Simulation summary

When GeIrS [P21/c] is calculated with DFT-r2SCAN, the Ge RMS displacement per axis at 298 K is 0.061 Å, the Ir RMS displacement per axis at 298 K is 0.052 Å and the S RMS displacement per axis at 298 K is 0.062 Å. We ran DFT-r2SCAN on BaPt [#194] and found that its F_vib including zero-point energy at 50 K is 12 meV per atom, its F_vib including zero-point energy at 100 K is 3 meV per atom, its F_vib including zero-point energy at 200 K is -33 meV per atom, its F_vib including zero-point energy at 298 K is -80 meV per atom, its F_vib including zero-point energy at 600 K is -271 meV per atom and its F_vib including zero-point energy at 1000 K is -583 meV per atom.